We ran PBE on BiCa4SbO (Cmcm) and found that its mean atomic volume is 26.5 Å³/atom.